Relaxed structures from a DFT study of a Si vacancy near the interface of HfO2/SiO2 on Si(110)

They can include metastable forms and reference structures, such as a clean host or a free molecule. Learned potentials proposed many of the starting structures, and made any amorphous part.

A periodic cell (H4Hf34O130Si121, charge -2), relaxed in r2SCAN:
289
Lattice="10.8885 0 0 0 11.549 0 -0.6497 0.8591 35.8661" pbc="T T T"
Si 2.454 5.848 0.214
Si 8.073 5.994 0.342
Si 6.774 7.978 0.334
Si 2.596 9.86 0.293
Si 6.811 3.956 0.409
Si 1.225 7.904 0.353
Si 7.973 10.041 0.406
Si 2.648 2.128 0.522
Si 1.288 0.221 0.647
Si 6.557 0.378 0.575
Si 8.163 2.05 0.592
Si 1.166 3.933 0.589
Si 3.984 5.959 2.136
Si 5.408 4.056 2.335
Si 9.398 5.973 2.328
Si 5.363 7.909 2.253
Si 10.786 7.912 2.334
Si 3.938 9.799 2.272
Si 9.394 9.858 2.345
Si 3.98 2.168 2.435
Si 5.242 0.201 2.453
Si 9.495 2.092 2.498
Si 10.761 4.05 2.506
Si 10.838 0.169 2.57
Si 2.663 5.98 4.186
Si 6.68 7.895 4.235
Si 6.695 0.178 4.31
Si 2.602 2.142 4.34
Si 6.722 4.058 4.295
Si 8.064 5.99 4.267
Si 1.252 7.888 4.271
Si 2.626 9.798 4.261
Si 8.064 9.812 4.3
Si 8.054 2.103 4.351
Si 1.271 4.081 4.376
Si 1.291 0.178 4.475
Si 5.351 0.189 6.233
Si 3.991 2.121 6.228
Si 5.364 4.033 6.218
Si 3.999 5.972 6.177
Si 9.413 5.981 6.198
Si -0.101 7.895 6.209
Si 5.358 7.906 6.183
Si 3.988 9.81 6.194
Si 9.437 2.097 6.285
Si 10.77 4.053 6.284
Si 9.427 9.828 6.252
Si -0.067 0.183 6.424
Si 2.604 2.094 8.124
Si 6.739 3.991 8.144
Si 2.592 5.958 8.107
Si 8.016 5.971 8.09
Si 1.259 7.913 8.128
Si 6.712 7.928 8.113
Si 2.609 9.848 8.113
Si 1.243 4.026 8.209
Si 8.136 9.848 8.236
Si 6.717 11.74 8.16
Si 8.158 2.065 8.27
Si 1.244 11.741 8.44
Si 9.423 5.985 9.947
Si 5.319 4.011 10.021
Si 3.945 5.925 10.046
Si -0.163 7.921 10.014
Si 5.262 7.881 9.973
Si 5.278 11.746 10.031
Si 3.899 2.134 10.069
Si -0.175 4.054 10.123
Si 3.917 9.813 10.07
Si 9.629 1.961 10.209
Si 9.58 9.98 10.174
Si 0.432 11.766 10.933
Si 2.165 2.006 11.71
Si 6.826 4 11.825
Si 8.067 5.969 11.828
Si 6.69 7.853 11.799
Si 2.297 9.973 11.811
Si 1.276 7.861 11.857
Si 8.011 9.787 11.944
Si 6.663 11.751 11.921
Si 8.089 2.06 11.992
Si 2.552 5.932 11.988
Si 1.081 4.053 12.117
Si 10.643 11.71 13.399
Si 3.655 2.268 13.473
Si 5.265 4.014 13.477
Si 5.042 0.401 13.597
Si 5.294 8.01 13.632
Si 3.924 9.905 13.597
Si -0.085 7.783 13.731
Si 4.048 5.975 13.796
Si 9.303 5.974 13.799
Si 9.451 9.678 13.8
Si 9.197 1.892 14.07
Si 10.47 3.963 14.099
O 1.151 11.865 14.388
H 5.611 0.63 14.936
H 8.334 6.192 14.917
O 6.242 8.405 14.932
O 3.119 2.727 15.034
O 5.51 3.801 15.155
O 0.797 7.795 15.173
O 3.447 5.425 15.282
O 8.727 9.299 15.272
O 3.693 9.602 15.25
O 8.209 1.523 15.396
O 0.26 4.204 15.643
Si 3.981 3.935 15.76
Si 7.231 9.24 15.87
Si 1.202 11.595 15.97
O 6.832 10.8 16.099
O 0.377 10.221 16.225
Si 0.837 8.694 16.492
Si 7.585 0.609 16.576
O 2.652 11.412 16.684
O 0.507 1.203 16.838
Si 3.347 9.945 16.764
Si -0.123 4.482 17.161
O 2.296 8.772 17.202
O 7.126 8.491 17.306
O 3.938 3.829 17.372
O 9.419 5.381 17.358
O 6.49 1.42 17.498
O -0.167 8.141 17.621
O 8.756 11.686 17.619
O 10.429 3.156 18.031
O 1.072 5.243 17.973
O 4.422 9.977 17.998
Si 0.485 1.882 18.278
O 7.037 5.874 18.618
Si 8.631 5.755 18.687
O 1.924 2.273 18.956
Si 6.483 1.81 19.065
O 8.953 7.333 19.15
Hf 6.826 7.94 19.112
Si 10.442 8.039 19.177
O 7.279 3.171 19.319
Hf 3.6 3.701 19.279
Hf 9.1 11.152 19.445
O -0.089 0.951 19.529
Si 4.173 9.518 19.548
Si 1.241 5.581 19.562
O 4.741 7.941 19.6
O 4.972 2.063 19.718
O 2.83 5.61 19.821
O 7.682 9.63 19.83
O 7.236 0.631 19.943
O 0.576 7.03 19.91
O 10.338 9.454 19.962
O 8.968 4.992 20.082
O 2.687 9.805 20.084
O 0.566 4.424 20.465
O 4.987 4.763 20.45
O 5.181 10.181 20.633
Hf 6.962 4.556 20.694
Hf 1.579 1.453 21.006
O 6.641 6.712 20.985
O 2.951 2.954 21.093
Hf 4.435 6.63 21.325
Hf 6.867 10.761 21.52
O 9.001 11.31 21.503
O 3.146 12.027 21.734
Hf 4.556 2.104 21.918
Hf 10.069 4.686 21.897
O 6.355 3.064 22.037
O 3.044 7.96 21.973
O 0.69 11.197 21.953
O 9.506 7.433 22.063
Hf 2.455 9.994 22.085
Hf 9.948 9.428 22.183
O 8.039 5.027 22.519
O 7.749 9.208 22.532
O 9.424 2.883 22.644
O 5.634 12.01 22.587
O 0.991 2.148 22.786
O 3.381 5.581 22.759
Hf 7.683 7.129 22.776
O 0.907 8.782 22.91
O 0.492 5.561 22.987
O 5.561 7.417 23.069
Hf 10.111 0.878 23.191
Hf 1.76 6.991 23.42
O 3.731 2.889 23.681
Hf 7.558 2.929 23.713
O 3.765 10.025 23.71
O 8.224 1.002 23.895
O 9.745 10.486 23.853
O 5.957 4.699 24.422
Hf 3.99 4.829 24.488
Hf 4.96 11.687 24.536
Hf 4.849 8.499 24.583
O 6.267 10.132 24.608
Hf 1.883 2.285 24.699
O 8.306 6.769 24.733
O 6.028 1.89 24.769
O 3.299 7.129 24.809
O 0.172 1.129 24.981
O 3.117 0.773 25.229
O 2.058 4.269 25.236
O 0.656 6.816 25.352
Hf 8.263 10.559 25.384
O 7.939 3.538 25.616
Hf 7.133 5.465 25.986
O 5.841 7.095 25.976
O 9.718 9.255 25.997
Hf 9.775 7.368 26.104
O 8.859 12.039 26.478
O 3.875 5.412 26.619
O 4.477 9.241 26.578
O 5.257 11.816 26.609
Hf 6.436 2.356 26.713
Hf 1.736 5.67 26.767
O 1.58 2.049 26.861
O 7.353 9.829 27.043
Hf -0.118 12.067 27.031
O 4.392 2.569 27.174
O 8.565 6.149 27.307
Hf 3.243 0.803 27.386
O 6.214 4.29 27.379
Hf 4.436 7.338 27.436
O 1.726 10.839 27.359
O 0.131 4.678 27.55
O 2.421 7.54 27.59
Hf 5.705 10.202 27.886
O -0.161 7.443 27.979
Hf 1.104 9.045 28.261
Hf 4.387 4.181 28.413
O 2.449 4.552 28.447
O 6.821 1.682 28.501
O -0.443 1.76 28.466
O -0.505 10.464 28.485
Hf 1.023 3.047 28.69
O 5.344 8.5 28.913
Hf 9.761 5.689 28.963
O 4.884 6.063 29.01
O 4.286 11.442 28.991
O 2.621 1.835 29.242
O 8.031 11.309 29.626
O 8.254 4.62 29.706
Si 9.494 10.651 29.84
Si 7.307 1.174 29.945
O 0.195 4.361 30.113
O 1.723 8.963 30.07
O 4.661 3.3 30.319
O 9.184 9.187 30.35
Hf 4.096 1.143 30.577
O 8.341 2.193 30.63
O 9.728 6.754 30.631
Hf 5.35 7.219 30.624
O 6.023 0.919 30.885
O -0.506 11.497 30.884
O 7.213 7.545 31.045
Si 8.176 3.749 31.061
Si 8.777 7.906 31.225
O 3.987 8.408 31.348
Si 2.391 8.489 31.492
O 0.425 2.321 31.596
Si 0.062 3.91 31.689
Si 5.185 4.046 31.725
O 4.82 5.596 31.694
O 6.788 3.915 31.858
O 1.807 7.039 31.907
Si -0.221 0.915 32.136
O 9.397 4.099 32.09
O 3.303 11.772 32.11
O 1.126 4.655 32.643
O 2 9.52 32.659
O 4.454 3.108 32.845
O 9.005 8.323 32.768
O 9.317 1.155 32.981
Si 2.293 11.033 33.15
O 0.88 11.804 33.092
Si 1.306 6.191 33.188
O -0.175 6.606 33.642
Si 9.609 7.674 34.108
Si 4.413 3.056 34.489
O 2.291 6.406 34.471
Si 9.024 1.161 34.573
O 2.763 10.953 34.703
O 8.455 6.888 34.912
O 8.237 11.336 34.944
O 5.108 1.689 35.027
O 8.214 2.507 34.986
O 2.868 3.058 34.964
O 5.183 4.406 34.978
O -0.567 8.822 34.998
H 5.231 8.815 34.998
O -0.442 1.235 35.292
H -0.419 4.62 35.305

A periodic cell (H4Hf34O130Si121, charge -1, net moment 1 μB), relaxed in r2SCAN:
289
Lattice="10.8885 0 0 0 11.549 0 -0.6497 0.8591 35.8661" pbc="T T T"
Si 2.359 5.866 0.213
Si 7.979 6.013 0.323
Si 6.668 7.991 0.318
Si 2.509 9.876 0.29
Si 6.718 3.974 0.394
Si 1.134 7.923 0.353
Si 7.864 10.054 0.387
Si 2.549 2.15 0.506
Si 1.196 0.236 0.624
Si 6.454 0.393 0.565
Si 8.066 2.061 0.557
Si 1.063 3.953 0.578
Si 3.878 5.979 2.132
Si 5.256 7.928 2.242
Si 5.306 4.081 2.323
Si 9.287 5.996 2.323
Si 10.677 7.935 2.325
Si 3.832 9.819 2.282
Si 9.284 9.876 2.324
Si 5.134 0.223 2.446
Si 3.876 2.194 2.429
Si 10.732 0.188 2.538
Si 9.391 2.111 2.463
Si 10.649 4.071 2.49
Si 2.538 6.007 4.169
Si 6.564 7.918 4.226
Si 6.584 0.202 4.298
Si 7.937 2.131 4.305
Si 2.487 2.173 4.334
Si 6.606 4.085 4.285
Si 7.951 6.015 4.265
Si 1.132 7.913 4.265
Si 2.512 9.818 4.272
Si 7.949 9.831 4.273
Si 1.183 0.204 4.433
Si 1.149 4.108 4.362
Si 5.224 0.217 6.213
Si 3.869 2.148 6.232
Si 9.306 2.14 6.234
Si 5.227 4.077 6.199
Si 3.864 6.003 6.151
Si 9.288 6.013 6.207
Si 5.226 7.925 6.168
Si 10.68 7.917 6.213
Si 3.866 9.841 6.216
Si 9.301 9.84 6.224
Si 10.674 0.214 6.336
Si 10.655 4.086 6.275
Si 6.564 0.222 8.143
Si 6.576 4.061 8.132
Si 2.512 5.981 8.112
Si 7.909 6.017 8.119
Si 1.172 7.931 8.126
Si 6.537 7.944 8.116
Si 2.497 2.127 8.154
Si 7.947 2.143 8.159
Si 1.153 4.061 8.187
Si 7.937 9.849 8.161
Si 2.505 9.867 8.168
Si 1.117 0.214 8.301
Si 9.384 6.019 9.946
Si 9.375 2.103 10.042
Si 5.121 7.937 10.016
Si 10.691 7.963 10.032
Si 3.791 2.131 10.115
Si 5.232 4.02 10.074
Si 10.67 4.078 10.109
Si 3.862 5.948 10.066
Si 9.335 9.896 10.075
Si 5.182 11.764 10.059
Si 3.749 9.893 10.188
Si -0.151 11.772 10.335
Si 6.829 4.01 11.834
Si 8.045 5.985 11.82
Si 6.643 7.852 11.772
Si 1.208 7.926 11.925
Si 6.605 11.775 11.922
Si 8.079 2.038 11.982
Si 2.274 2.177 11.972
Si 2.499 5.995 12.007
Si 7.932 9.802 11.969
Si 1.016 4.127 12.141
Si 2.313 10.001 12.185
Si 0.869 0.403 12.729
Si 5.361 4.133 13.548
Si 3.814 2.39 13.644
Si 5.105 0.457 13.693
Si 5.351 7.998 13.659
Si 9.228 5.912 13.827
Si 4.032 6.033 13.803
Si -0.129 7.703 13.789
Si 9.397 9.584 13.82
Si 4.066 9.91 13.775
Si 9.476 1.684 13.879
Si 10.45 3.913 14.111
O 1.499 0.503 14.373
H 5.834 0.746 14.939
H 8.245 6.125 14.929
O 6.347 8.278 14.939
O 8.546 1.193 15.229
O 3.301 2.835 15.193
O 5.652 4.033 15.221
O 0.762 7.726 15.213
O 3.493 5.53 15.319
O 8.755 9.205 15.311
O 3.907 9.557 15.402
O 0.263 4.176 15.623
Si 4.127 4.1 15.853
Si 7.253 9.165 15.918
Si 1.351 11.638 15.901
O 0.519 10.241 15.959
O 6.891 10.742 16.081
Si 7.781 0.497 16.507
Si 0.852 8.741 16.455
O 2.736 11.398 16.731
O 0.589 1.172 16.812
Si 3.401 9.928 16.863
Si -0.07 4.447 17.163
O 2.291 8.781 17.206
O 6.757 1.436 17.408
O 4.112 3.994 17.448
O 9.488 5.365 17.375
O 7.118 8.45 17.351
O -0.204 8.347 17.605
O 8.898 11.531 17.578
O 1.15 5.196 17.943
O 10.49 3.109 18.013
O 4.464 9.947 18.088
Si 0.566 1.844 18.262
O 7.097 5.852 18.638
Si 8.691 5.739 18.704
O 1.997 2.256 18.941
Si 6.596 1.792 18.999
O 9.016 7.321 19.141
Hf 6.87 7.906 19.175
Si 10.485 8.063 19.157
O 7.371 3.155 19.314
Hf 3.676 3.688 19.312
O -0.013 0.91 19.509
Si 1.308 5.573 19.532
Hf 9.167 11.114 19.453
O 5.069 2.039 19.643
Si 4.223 9.473 19.63
O 4.784 7.898 19.65
O 2.89 5.59 19.828
O 0.659 7.043 19.801
O 7.306 0.589 19.885
O 7.744 9.598 19.853
O 10.391 9.436 20.011
O 9.026 4.983 20.098
O 2.732 9.767 20.133
O 0.616 4.444 20.453
O 5.041 4.722 20.51
Hf 7.026 4.519 20.707
O 5.246 10.126 20.699
Hf 1.642 1.409 21.009
O 6.7 6.678 21.005
O 3.016 2.907 21.095
Hf 4.487 6.599 21.375
Hf 6.94 10.746 21.542
O 9.054 11.297 21.511
O 3.207 11.993 21.744
Hf 4.625 2.074 21.922
Hf 10.129 4.662 21.907
O 6.429 3.018 22.037
O 3.093 7.93 22.013
O 0.741 11.172 21.97
O 9.561 7.402 22.076
Hf 2.495 9.966 22.129
Hf 9.999 9.4 22.208
O 8.095 4.999 22.53
O 7.801 9.184 22.549
O 5.691 11.985 22.597
O 9.48 2.862 22.656
O 1.045 2.12 22.776
O 3.418 5.549 22.789
Hf 7.74 7.097 22.797
O 0.95 8.755 22.944
O 0.544 5.531 23.005
O 5.614 7.383 23.087
Hf 10.155 0.858 23.193
Hf 1.804 6.963 23.454
O 3.79 2.85 23.68
Hf 7.613 2.905 23.731
O 3.807 10.004 23.737
O 8.265 0.978 23.89
O 9.788 10.469 23.869
O 6.003 4.669 24.428
Hf 4.036 4.788 24.507
Hf 4.996 11.668 24.548
Hf 4.898 8.476 24.6
O 6.308 10.114 24.617
Hf 1.919 2.26 24.7
O 8.345 6.739 24.75
O 6.076 1.863 24.783
O 3.343 7.111 24.838
O 0.205 1.12 24.983
O 3.147 0.751 25.236
O 2.098 4.24 25.241
O 0.688 6.791 25.372
Hf 8.296 10.536 25.396
O 7.979 3.512 25.638
Hf 7.165 5.437 26.003
O 5.876 7.07 25.991
O 9.748 9.231 26.01
Hf 9.806 7.344 26.127
O 8.88 12.027 26.481
O 3.906 5.385 26.629
O 4.513 9.221 26.581
O 5.278 11.792 26.619
Hf 6.469 2.327 26.727
Hf 1.769 5.643 26.777
O 1.604 2.032 26.866
Hf -0.096 12.056 27.038
O 7.381 9.813 27.058
O 4.416 2.548 27.176
O 8.589 6.127 27.326
Hf 3.262 0.782 27.393
O 6.245 4.26 27.391
Hf 4.454 7.322 27.438
O 1.741 10.823 27.364
O 0.154 4.668 27.564
O 2.437 7.518 27.603
Hf 5.731 10.188 27.899
O -0.151 7.43 28.007
Hf 1.116 9.031 28.269
Hf 4.414 4.16 28.414
O 6.814 1.637 28.519
O -0.427 1.749 28.472
O 2.473 4.532 28.458
O -0.493 10.459 28.49
Hf 1.04 3.034 28.691
O 5.336 8.491 28.924
Hf 9.773 5.668 28.982
O 4.906 6.045 29.01
O 4.296 11.422 29.002
O 2.627 1.811 29.252
O 8.253 4.607 29.718
O 8.027 11.277 29.653
Si 9.501 10.634 29.842
Si 7.299 1.145 29.968
O 0.197 4.326 30.132
O 1.725 8.964 30.083
O 4.663 3.274 30.321
O 9.214 9.161 30.343
Hf 4.089 1.119 30.587
O 8.331 2.177 30.636
Hf 5.343 7.208 30.623
O 9.729 6.727 30.657
O 6.016 0.895 30.913
O -0.51 11.487 30.892
O 7.21 7.533 31.02
Si 8.16 3.732 31.068
Si 8.772 7.891 31.213
O 3.974 8.383 31.37
Si 2.381 8.483 31.505
O 0.409 2.305 31.657
Si 0.043 3.892 31.709
Si 5.17 4.033 31.722
O 4.812 5.583 31.693
O 6.771 3.889 31.871
O 1.767 7.043 31.922
O 9.376 4.081 32.104
O 3.262 11.781 32.133
Si -0.254 0.895 32.155
O 1.084 4.662 32.672
O 1.993 9.51 32.679
O 4.403 3.114 32.84
O 8.958 8.324 32.761
O 9.26 1.123 32.97
O 0.827 11.771 33.131
Si 1.253 6.201 33.197
Si 2.257 11.029 33.163
O -0.225 6.618 33.67
Si 9.544 7.683 34.106
Si 8.929 1.162 34.548
Si 4.32 3.075 34.476
O 2.23 6.422 34.493
O 2.714 10.953 34.728
O 8.382 6.905 34.915
O 8.137 11.343 34.935
O 5 1.705 35.03
O 8.107 2.506 34.953
O 2.775 3.083 34.956
O 5.081 4.426 34.977
H 5.116 8.826 34.99
O 10.233 8.841 35.005
O -0.548 1.257 35.291
H -0.529 4.638 35.302

A periodic cell (H4Hf34O130Si121, charge -1, net moment 1 μB), relaxed in r2SCAN:
289
Lattice="10.8885 0 0 0 11.549 0 -0.6497 0.8591 35.8661" pbc="T T T"
Si 2.378 5.761 0.21
Si 8.009 5.896 0.299
Si 6.682 7.86 0.295
Si 2.537 9.772 0.28
Si 7.874 9.931 0.338
Si 6.742 3.86 0.379
Si 1.163 7.819 0.354
Si 6.464 0.273 0.526
Si 2.566 2.031 0.476
Si 1.21 0.117 0.612
Si 8.075 1.94 0.559
Si 1.085 3.838 0.555
Si 3.895 5.838 2.127
Si 5.277 7.782 2.224
Si 5.324 3.94 2.301
Si 9.317 5.855 2.302
Si 10.701 7.798 2.317
Si 3.86 9.678 2.264
Si 9.302 9.736 2.275
Si 5.151 0.088 2.41
Si 3.887 2.055 2.409
Si 9.407 1.972 2.462
Si 10.675 3.926 2.476
Si 10.746 11.597 2.516
Si 2.555 5.839 4.164
Si 7.979 5.85 4.246
Si 6.588 7.752 4.203
Si 7.964 9.674 4.219
Si 2.513 2.014 4.33
Si 7.955 1.977 4.305
Si 6.623 3.928 4.262
Si 1.158 7.751 4.252
Si 2.537 9.656 4.25
Si 6.602 11.597 4.263
Si 1.168 3.941 4.357
Si 1.208 11.594 4.397
Si 5.239 7.727 6.14
Si 3.881 1.974 6.245
Si 9.326 1.968 6.239
Si 5.25 3.893 6.175
Si 3.875 5.811 6.151
Si 9.318 5.827 6.192
Si 10.699 7.735 6.19
Si 3.898 9.659 6.187
Si 9.322 9.655 6.158
Si 5.242 11.597 6.177
Si 10.687 3.904 6.287
Si 10.692 11.588 6.284
Si 6.585 3.868 8.112
Si 2.524 5.785 8.127
Si 7.945 5.795 8.106
Si 1.187 7.729 8.105
Si 6.548 7.706 8.086
Si 7.916 9.627 8.05
Si 2.528 9.661 8.129
Si 6.576 11.57 8.105
Si 7.956 1.945 8.163
Si 2.59 1.954 8.236
Si 1.185 3.847 8.211
Si 1.196 11.596 8.19
Si 9.316 9.633 9.923
Si 5.19 3.778 10.007
Si 9.402 5.778 9.965
Si 5.127 7.718 9.99
Si 10.706 7.716 10.011
Si 5.158 11.641 9.979
Si 9.364 1.915 10.082
Si 3.848 5.719 10.103
Si 3.814 9.691 10.115
Si 10.682 11.524 10.08
Si -0.171 3.836 10.165
Si 3.721 1.934 10.319
Si 6.666 7.725 11.73
Si 6.767 3.867 11.758
Si 8.017 5.835 11.815
Si 7.957 9.691 11.822
Si 6.587 11.614 11.82
Si 1.185 7.572 11.94
Si 8.011 1.912 11.999
Si 2.498 5.649 12.107
Si 2.371 9.6 12.068
Si 0.882 3.802 12.321
Si 0.598 11.191 12.269
Si 1.605 1.661 13.114
Si 5.334 3.974 13.51
Si 9.582 9.76 13.524
Si 5.061 11.81 13.561
Si 3.774 2.199 13.714
Si 5.451 7.919 13.664
Si 4.04 9.727 13.738
Si -0.209 7.722 13.79
Si 4.104 5.906 13.867
Si 9.077 6.011 13.888
Si 9.037 1.968 14.147
Si 10.258 4.043 14.186
O 1.126 1.368 14.738
H 5.819 0.422 14.803
O 6.521 8.434 14.823
H 8.053 6.261 14.941
O 8.827 9.736 15.043
O 5.762 3.869 15.158
O 3.493 2.662 15.34
O 0.611 7.838 15.26
O 8.067 1.579 15.437
O 3.639 5.386 15.401
O 3.901 9.427 15.386
O 0.264 4.269 15.595
O 0.627 10.445 15.567
Si 7.413 9.359 15.795
Si 4.299 3.957 15.929
Si 1.327 11.88 15.928
O 6.84 10.826 16.199
Si 0.744 9.02 16.343
O 2.849 11.543 16.397
Si 7.531 0.666 16.67
Si 3.373 10.048 16.758
Si 0.015 4.519 17.149
O 7.392 8.547 17.203
O 2.138 9.062 17.176
O 0.6 0.833 17.267
O 9.624 5.492 17.416
O 4.291 3.932 17.535
O 10.517 8.865 17.517
O 6.41 1.447 17.568
O 8.753 11.844 17.675
O 10.537 3.148 17.922
O 1.294 5.194 17.903
O 4.387 10.084 18.029
Si 0.53 1.911 18.43
O 7.156 5.997 18.537
Si 8.743 5.868 18.693
Hf 6.911 8.036 19.021
Si 10.475 8.316 19.026
Si 6.468 1.883 19.127
O 1.968 2.36 19.05
O 9.075 7.454 19.109
O 7.282 3.246 19.305
Hf 3.627 3.818 19.368
Si 1.356 5.804 19.433
O 0.764 7.315 19.453
Hf 9.122 11.282 19.504
O 4.833 8.053 19.576
Si 4.211 9.609 19.584
O -0.123 1.153 19.743
O 4.978 2.137 19.806
O 2.925 5.78 19.802
O 7.704 9.733 19.781
O 7.254 0.725 20.008
O 10.366 9.591 20.022
O 8.989 5.076 20.08
O 2.728 9.884 20.131
O 0.583 4.802 20.417
O 5.035 4.851 20.497
Hf 7.014 4.625 20.696
O 5.212 10.28 20.666
O 6.721 6.801 20.936
Hf 1.647 1.518 21.108
O 2.996 3.05 21.18
Hf 4.513 6.731 21.335
O 9.024 11.372 21.548
Hf 6.905 10.82 21.555
O 3.213 0.545 21.82
Hf 10.12 4.877 21.916
Hf 4.617 2.176 21.984
O 6.416 3.135 22.043
O 3.104 8.032 21.985
O 0.748 11.255 22.008
O 9.606 7.411 22.058
Hf 2.514 10.059 22.137
Hf 10.012 9.473 22.203
O 8.069 5.105 22.522
O 7.843 9.232 22.483
O 9.504 3.015 22.647
O 5.703 12.073 22.623
O 3.468 5.662 22.779
Hf 7.738 7.186 22.762
O 1.046 2.215 22.855
O 0.963 8.83 22.94
O 0.601 5.597 23.04
O 5.637 7.495 23.06
Hf 10.15 0.959 23.22
Hf 1.842 7.05 23.455
O 3.778 2.954 23.739
Hf 7.633 3.024 23.715
O 3.841 10.073 23.746
O 8.289 1.117 23.909
O 9.77 10.54 23.864
O 6.008 4.764 24.425
Hf 4.041 4.885 24.514
Hf 4.933 8.55 24.611
O 6.363 10.178 24.598
Hf 5.038 11.738 24.575
O 8.356 6.846 24.734
O 6.075 1.958 24.777
Hf 1.941 2.331 24.758
O 3.376 7.2 24.832
O 0.218 1.166 25.014
O 3.189 0.809 25.265
O 2.103 4.317 25.278
O 0.717 6.86 25.376
Hf 8.333 10.565 25.429
O 7.996 3.602 25.63
Hf 7.181 5.519 25.992
O 5.889 7.141 25.993
O 9.835 9.305 26.029
Hf 9.834 7.409 26.114
O 8.891 12.064 26.504
O 3.909 5.462 26.642
O 4.553 9.296 26.601
O 5.361 11.85 26.637
Hf 6.493 2.404 26.72
Hf 1.765 5.704 26.81
O 1.633 2.067 26.891
O 7.419 9.785 27.054
Hf -0.071 12.08 27.05
O 4.437 2.592 27.189
O 8.614 6.186 27.312
Hf 3.3 0.82 27.414
O 6.247 4.34 27.369
O 1.763 10.868 27.389
Hf 4.478 7.385 27.453
O 0.165 4.682 27.572
O 2.471 7.585 27.607
Hf 5.792 10.227 27.923
O -0.098 7.431 27.985
Hf 1.131 9.065 28.267
Hf 4.429 4.211 28.412
O -0.399 1.766 28.488
O 6.85 1.764 28.529
O 2.487 4.569 28.472
O -0.494 10.46 28.494
Hf 1.063 3.059 28.71
O 5.379 8.535 28.947
Hf 9.783 5.689 28.968
O 4.912 6.094 29.021
O 4.34 11.462 29.011
O 2.649 1.831 29.272
O 8.027 11.337 29.588
O 8.266 4.635 29.724
Si 9.479 10.648 29.828
Si 7.323 1.207 29.955
O 0.204 4.35 30.133
O 1.714 8.958 30.086
O 4.686 3.307 30.306
O 9.106 9.198 30.341
Hf 4.116 1.148 30.608
O 9.753 6.777 30.62
Hf 5.346 7.22 30.646
O 8.366 2.206 30.654
O 6.048 0.938 30.905
O -0.513 11.469 30.885
Si 8.178 3.763 31.077
O 7.215 7.494 31.067
Si 8.769 7.898 31.215
O 3.972 8.399 31.373
Si 2.376 8.475 31.504
O 0.397 2.302 31.623
Si 0.053 3.892 31.702
Si 5.183 4.04 31.72
O 4.807 5.588 31.712
O 6.786 3.914 31.876
O 1.792 7.024 31.923
Si -0.24 0.886 32.137
O 9.395 4.113 32.113
O 3.303 11.753 32.132
O 1.126 4.626 32.657
O 1.97 9.502 32.669
O 4.424 3.062 32.803
O 9 8.304 32.763
O 9.275 1.086 32.959
O 0.867 11.793 33.104
Si 1.288 6.163 33.19
Si 2.277 11.013 33.153
O -0.195 6.566 33.657
Si 9.565 7.619 34.097
Si 4.346 2.978 34.444
Si 8.936 1.057 34.534
O 2.262 6.356 34.488
O 2.728 10.9 34.717
O 2.802 2.97 34.93
O 8.398 6.819 34.879
O 8.122 11.237 34.873
O 5.034 1.604 34.979
O 8.134 2.405 34.961
O 5.108 4.324 34.955
H 5.126 8.677 34.971
O 10.245 8.759 35.023
O -0.549 1.093 35.289
H -0.514 4.536 35.282
